Within r2SCAN+rVV10, tetragonal Ba8As5At (I-4) is found to have an electrons per atom (filled shells, At 6p) of 5.7 and a band centre from the valence band top (filled shells, At 6p) of -4.06 eV.
Within r2SCAN, tetragonal Cs2Te4O9 (I-42d) is found to have an electrons per atom (filled shells, O 2p) of 5.0 and a band centre from the valence band top (filled shells, O 2p) of -2.60 eV.
Within r2SCAN+rVV10, orthorhombic C13H8Br2O (Ccc2) is found to have an electrons per atom (filled shells, C 2p) of 2.8, a band centre from the valence band top (filled shells, C 2p) of -4.46 eV, an electrons per atom (filled shells, H 1s) of 0.7, a band centre from the valence band top (filled shells, H 1s) of -5.47 eV, an electrons per atom (filled shells, O 2p) of 4.6 and a band centre from the valence band top (filled shells, O 2p) of -2.83 eV.
Within r2SCAN+rVV10, trigonal KLi2AcSb2 (P-3m1) is found to have an electrons per atom (filled shells, K 3p) of 6.0, a band centre from the valence band top (filled shells, K 3p) of -14.40 eV, an electrons per atom (filled shells, Ac 6d) of 2.0, an electrons per atom (filled shells, Ac 5f) of 0.4, a band centre from the valence band top (filled shells, Ac 5f) of -1.90 eV and an electrons per atom (filled shells, Sb 5s) of 1.6.
Within r2SCAN+rVV10, triclinic C14H28Co3N6O20P4 (P-1) is found to have an electrons per atom (filled shells, N 2p) of 3.1, a band centre from the valence band top (filled shells, N 2p) of -8.02 eV, an electrons per atom (filled shells, H 1s) of 0.5, a band centre from the valence band top (filled shells, H 1s) of -8.18 eV, an electrons per atom (filled shells, Co 3d) of 7.2 and a band centre from the valence band top (filled shells, Co 3d) of -1.98 eV.
trigonal Pd2In2Al (P-3m1) was studied in r2SCAN, where its electrons per atom (filled shells, Pd 4d) equals 9.3, its band centre from the Fermi level (filled shells, Pd 4d) equals -3.78 eV, its electrons per atom (filled shells, In 5s) equals 1.0, its band centre from the Fermi level (filled shells, In 5s) equals -6.46 eV, its electrons per atom (filled shells, In 5p) equals 2.1 and its band centre from the Fermi level (filled shells, In 5p) equals -3.58 eV.
Within r2SCAN, hexagonal LaAl3Ge2 (P63/mmc) is found to have an electrons per atom (filled shells, Ge 4s) of 1.3, a band centre from the Fermi level (filled shells, Ge 4s) of -8.55 eV, an electrons per atom (filled shells, Ge 4p) of 2.8 and a band centre from the Fermi level (filled shells, Ge 4p) of -3.61 eV.
monoclinic Ac2NiSnO6 (P21/c) was studied in r2SCAN+U, where its electrons per atom (filled shells, Sn 5s) equals 0.6, its band centre from the valence band top (filled shells, Sn 5s) equals -6.74 eV, its electrons per atom (filled shells, Sn 5p) equals 0.8, its band centre from the valence band top (filled shells, Sn 5p) equals -4.12 eV, its electrons per atom (filled shells, O 2p) equals 4.9 and its band centre from the valence band top (filled shells, O 2p) equals -2.32 eV.